Calculations on Al2B6N5P3 (space group P3m1) with PET-OMAD-S (machine-learned potential) yield a C44 of 125.5 GPa, a ν_H of 0.243, a polycrystalline P-wave velocity of 10.90 km s⁻¹, a transverse elastic wave velocity in the polycrystal of 6.357 km s⁻¹ and an elastic-constant Debye temperature T_D of 1001 K.
With PBEsol, we obtain for Hf2MoCu (space group Fm-3m) a C44 of 77.21 GPa, a ν_H of 0.325, a polycrystalline P-wave velocity of 4.427 km s⁻¹, a transverse elastic wave velocity in the polycrystal of 2.256 km s⁻¹ and an elastic-constant Debye temperature T_D of 292.8 K.
With PET-OMat-S (machine-learned potential), we obtain for NiAg4 (space group I4/m) a C44 of 42.15 GPa, a highest phonon frequency at q = 0 for the cell used in the calculation of 176.2 cm^-1, a ν_H of 0.388, a polycrystalline P-wave velocity of 3.666 km s⁻¹, a transverse elastic wave velocity in the polycrystal of 1.566 km s⁻¹ and an elastic-constant Debye temperature T_D of 207.9 K.
Calculations on HfTi2Mg (space group P4/mmm) with PBEsol yield a C44 of 54.77 GPa, a ν_H of 0.277, a polycrystalline P-wave velocity of 4.861 km s⁻¹, a transverse elastic wave velocity in the polycrystal of 2.700 km s⁻¹ and an elastic-constant Debye temperature T_D of 338.2 K.